* cubic RbF(100)/tetragonal CuInS2(101) heterojunction: r²SCAN+rVV10 with HSE06 band edges valence offset (film less substrate) -3.36 eV, conduction offset (film less substrate) 3.19 eV
* orthorhombic CaSnO3(100)/cubic GaP(110) heterojunction: r²SCAN+rVV10 with HSE06 band edges valence offset (film less substrate) -3.52 eV, conduction offset (film less substrate) -1.52 eV
* Fm-3m NaCl(110) on P4mm PbTiO3(100), fit 2: r²SCAN+rVV10 with HSE06 band edges valence offset (film less substrate) -1.28 eV, conduction offset (film less substrate) 2.55 eV
* trigonal HfS2(0001)/hexagonal BN(0001) heterojunction: r²SCAN+rVV10 with HSE06 band edges valence offset (film less substrate) -0.126 eV, conduction offset (film less substrate) -3.80 eV
* cubic ZnSe(110)/mullite-type Bi2Al4O9(010) heterojunction: r²SCAN+rVV10 with HSE06 band edges valence offset (film less substrate) 1.59 eV, conduction offset (film less substrate) 0.0724 eV
* monoclinic TaON(100)/orthorhombic ScAlN2(010) [wurtzite (10-10)] heterojunction: r²SCAN+rVV10 with HSE06 band edges valence offset (film less substrate) -2.27 eV, conduction offset (film less substrate) -3.41 eV
* tetragonal LuVO4(110)/tetragonal SnO2(100) heterojunction, fit 2: r²SCAN+rVV10 with HSE06 band edges valence offset (film less substrate) -0.354 eV, conduction offset (film less substrate) 1.21 eV
* tetragonal BaHfN2(001)/rhombohedral RbLaSe2(10-14) heterojunction: r²SCAN+rVV10 with HSE06 band edges valence offset (film less substrate) 1.13 eV, conduction offset (film less substrate) 0.404 eV
* hexagonal MoS2(0001)/orthorhombic perovskite LaCrO3(110) heterojunction: r²SCAN+rVV10 with HSE06 band edges valence offset (film less substrate) 0.392 eV, conduction offset (film less substrate) -2.57 eV
* F-43m CuI(110) on F-43m CdS(110): r²SCAN+rVV10 with HSE06 band edges valence offset (film less substrate) 1.17 eV, conduction offset (film less substrate) 1.61 eV
* Fm-3m Cs2PtCl6(110) on I4/mcm SrS2(112): r²SCAN+rVV10 with HSE06 band edges valence offset (film less substrate) -2.48 eV, conduction offset (film less substrate) -1.70 eV
* B3 AlSb(110)/α-BaCu2Se2(001) heterojunction: r²SCAN+rVV10 with HSE06 band edges valence offset (film less substrate) 0.174 eV, conduction offset (film less substrate) 0.0388 eV
* cubic CaS(100)/1:2 ordered perovskite Ba3MgNb2O9(01-11) heterojunction: r²SCAN+rVV10 with HSE06 band edges valence offset (film less substrate) 1.91 eV, conduction offset (film less substrate) 1.05 eV
* cubic NaF(100)/tetragonal AgTcO4(001) heterojunction: r²SCAN+rVV10 with HSE06 band edges valence offset (film less substrate) -1.51 eV, conduction offset (film less substrate) 4.80 eV
* cubic KCl(100)/cubic CaTe(100) heterojunction: r²SCAN+rVV10 with HSE06 band edges valence offset (film less substrate) -4.30 eV, conduction offset (film less substrate) 0.266 eV
* cubic AgCl(100)/cubic NaCl(100) heterojunction: r²SCAN+rVV10 with HSE06 band edges valence offset (film less substrate) 1.95 eV, conduction offset (film less substrate) -2.38 eV